First-principles data

* Ba8RhCuAu2 (P2/m): r²SCAN electrons per atom (filled shells, Ba 5p) 6.0, band centre from the Fermi level (filled shells, Ba 5p) -14.44 eV, electrons per atom (filled shells, Rh 4d) 9.1, band centre from the Fermi level (filled shells, Rh 4d) -1.88 eV, electrons per atom (filled shells, Cu 3d) 9.9, band centre from the Fermi level (filled shells, Cu 3d) -3.02 eV
* tetragonal Sr-Pt-Cu-Ga compound SrPtCuGa2 (P4/nmm): r²SCAN formation energy -0.65 eV per atom
* rhombohedral sodium actinium telluride NaAcTe2 (R-3m): r²SCAN+rVV10 shifted to the HSE06 gap refractive index at 589 nm (across c) 2.75, refractive index at 589 nm (along c) 2.62
* rhombohedral RbKLiAlF6 (R-3m): r²SCAN formation energy -3.48 eV per atom
* ScFeIr (Imma): r²SCAN field gradient Vzz (Sc) -0.21 ×10²¹ V/m², field gradient's asymmetry (Sc) 0.94, quadrupole coupling size (Sc) 1.11 MHz, highest NQR line (Sc) 0.216 MHz, field gradient Vzz (Fe) -5.51 ×10²¹ V/m², field gradient's asymmetry (Fe) 0.15
* orthorhombic Li3P7 (trilithium heptaphosphide) (P212121): r²SCAN mean electron effective mass 1.50 electron masses
* hexagonal strontium zinc fluoride Sr4Zn3F14 (P-62m): GW (G0W0 from r²SCAN) calculated least direct gap 9.47 eV, quasiparticle weight at valence top 0.81, quasiparticle weight at conduction bottom 0.88, calculated band gap with spin-orbit coupling 9.40 eV, calculated least direct gap with spin-orbit coupling 9.45 eV
* triclinic C11H15ClN4O (P-1): r²SCAN+rVV10 energy above hull 182 meV/atom, cohesive energy 4.66 eV/atom, density 1.45 g/cm³